DFT results

monoclinic CoI4LiRb (P2_1/m) / r2SCAN+U+rVV10 / rubidium 4p occupation number per atom 6.0 / Rb 4p-band center vs. VBM (occupied states) -10.51 eV / cobalt 3d occupation number per atom 7.4 / Co 3d-band center vs. VBM (occupied states) -3.95 eV / iodine 5p occupation number per atom 5.6 / I 5p-band center vs. VBM (occupied states) -1.66 eV
cubic In3RuSc (Pm-3m) / r2SCAN / interband imaginary permittivity ε″ at 3 eV 18 / interband imaginary permittivity ε″ at 5 eV 10
orthorhombic AsSeTi (Immm) / r2SCAN / main component Vzz of the EFG tensor at Ti -1.86 ×10²¹ V/m² / Ti-site field-gradient asymmetry parameter 0.84 / abs(CQ) for Ti 11.1 MHz / maximum titanium nuclear quadrupole resonance (NQR) frequency 2.20 MHz / main component Vzz of the EFG tensor at As 18.3 ×10²¹ V/m² / As-site field-gradient asymmetry parameter 0.35
GaZrTe (P4/nmm) / r2SCAN / bulk modulus K 88 GPa
orthorhombic AsLa2Ni (Cmcm) / r2SCAN+rVV10 / L* value 70 / CIE a* -1 / colour coordinate b* 3 / C* 3
LaCr(PO4)2 (P-3) / r2SCAN+U / mh* (ab plane) 6.8 m_e / effective mass of holes in the c direction 2.8 m_e
monoclinic CrTa5 (C2/m) / r2SCAN / mean Bader charge on tantalum atoms 0.05 e / mean Bader charge on chromium atoms -0.26 e
trigonal GaInSeTe (P3m1) / r2SCAN+rVV10 / C11 69.6 GPa / C12 18.6 GPa / C13 13.7 GPa / C33 27.2 GPa / C44 10.2 GPa / C14 5.7 GPa